DFT results

When Ga₄NP₂As [#8] (uniaxial [001] strain of +3%) is calculated with PET-OMat-S (machine-learned potential), the total energy per atom referenced to zero strain is 6.474 meV atom⁻¹ and the uniaxial stress (tension positive) is 3.717 GPa. We ran BEEF-vdW on CuRhF₆ [#147] (remark: doubtful) and found that its magnetic moment per atom is 0.08 μ_B/atom. When Pt₂NbS₆ [#12] is calculated with PET-OMat-S (machine-learned potential) (remark: doubtful: it includes the strain energy of another functional's geometry), the E_f is -0.48 eV per atom. When MnPtCo₄ [#65] is calculated with AM05, the calculated energy band gap is 0.00 eV. When SnPb2STe2 [P-3m1] is calculated with HSE06 (remark: doubtful: it includes the strain energy of another functional's geometry), the E_f is -0.41 eV per atom. We ran TASK on Mg₃V₂O₈ [#166] and found that its calculated Eg^dir is 4.061 eV. Experiment gives Mg3V2O8 (Cmce) an optical gap of 3.85 eV (fundamental absorption boundary, optical absorption). When ordered Hf₀.₂Zr₀.₈N [#139] is calculated with r²SCAN, the a-axis lattice constant is 3.229 angstrom, the lattice parameter c is 22.92 angstrom, the theoretical density is 8.522 g/cc, the mean nearest-neighbour distance is 2.270 angstrom, the minimum distance from N to its nearest neighbors is 2.237 angstrom and the maximum first-shell N–neighbour separation r_max is 2.324 angstrom. We ran rVV10 on C₂As₄O₄Se₃ [#15] and found that its lowest zone-centre optic mode frequency (negative when imaginary) is -40.78 1/cm. We ran PET-OMAD-S (machine-learned potential) on Ti₄NiRh [#123] ((001)-plane biaxial strain: -3%) and found that its atomic volume is 14.2 A^3/atom. We ran r²SCAN on CoPt₆Fe₅ [#65] and found that its magnetic moment per atom is 1.66 μ_B/atom. When NiZnAs [F-43m] is calculated with RPA@r2SCAN (remark: doubtful: it includes the strain energy of another functional's geometry), the E_f is -0.25 eV per atom. We ran HSE06 on CdSnP₂ [#115] and found that its calculated energy band gap is 0.74 eV. Experimentally, CdSnP2 (phase not stated) has a band gap of 1.23 eV (77 K, direct, photoluminescence). When MgAg₂Sn [#123] is calculated with WC (remark: doubtful), the average electron speed at the Fermi level is 10.21 10⁵ m/s. When AsSeCl [#11] is calculated with r2SCAN+D3(BJ), the E_f is -0.42 eV per atom. When SrCaCuP2 [Cmc21] is calculated with PBEsol, the atomic volume is 21.9 A^3/atom. When TiFeCoIn [#216] is calculated with PBEsol, the atomic volume is 13.3 A^3/atom.